GeTeSe [P1] | r2SCAN+rVV10 | second-order elastic constant C44 3.7 GPa | second-order elastic constant C55 6.3 GPa | second-order elastic constant C66 9.8 GPa | second-order elastic constant C14 3.6 GPa | second-order elastic constant C15 0.7 GPa | second-order elastic constant C16 -0.4 GPa
C12H14Cl2N2O8 [P-1, #2] | r2SCAN+rVV10 | second-order elastic constant C24 0.3 GPa | second-order elastic constant C25 0.1 GPa | second-order elastic constant C26 1.5 GPa | second-order elastic constant C34 0.0 GPa | second-order elastic constant C35 2.0 GPa | second-order elastic constant C36 3.7 GPa
ZnMnLa2N [P4/mmm, #123] | DFT (r2SCAN) | second-order elastic constant C11 154 GPa | second-order elastic constant C12 32.3 GPa | second-order elastic constant C13 38.0 GPa | second-order elastic constant C33 204 GPa | second-order elastic constant C44 48.5 GPa | second-order elastic constant C66 26.2 GPa
MnBiCa2O6 [P2_1/m, #11] | r2SCAN+U | second-order elastic constant C46 1.1 GPa
WLaB4 [Pbam, #55] | DFT (r2SCAN) | second-order elastic constant C11 441 GPa | second-order elastic constant C12 45.4 GPa | second-order elastic constant C13 111 GPa | second-order elastic constant C22 431 GPa | second-order elastic constant C23 118 GPa | second-order elastic constant C33 400 GPa
paraelectric SbSI [Pnma, #62] | r2SCAN+rVV10 | second-order elastic constant C11 32.1 GPa | second-order elastic constant C12 10.9 GPa | second-order elastic constant C13 9.6 GPa | second-order elastic constant C22 64.8 GPa | second-order elastic constant C23 17.1 GPa | second-order elastic constant C33 33.4 GPa
NbCa7Si2N9 [P2_1/m, #11] | DFT (r2SCAN) | second-order elastic constant C44 55.5 GPa | second-order elastic constant C55 76.6 GPa | second-order elastic constant C66 68.4 GPa | second-order elastic constant C15 -15.5 GPa | second-order elastic constant C25 8.2 GPa | second-order elastic constant C35 -34.0 GPa
LaCrC2 [Amm2] | DFT (r2SCAN) | second-order elastic constant C11 178 GPa | second-order elastic constant C12 71.4 GPa | second-order elastic constant C13 104 GPa | second-order elastic constant C22 280 GPa | second-order elastic constant C23 64.3 GPa | second-order elastic constant C33 202 GPa